Simulation summary

With DFT-PBEsol, we obtain for interstitial H at the (101) twin boundary in monoclinic HfO2 (charge +1, one solute atom per 0.82 nm²) (remark: not checked against measurements; no finite-size charge correction) a most negative segregation energy from an interstitial site in bulk HfO₂ (negative if segregation is favoured) of -0.12 eV.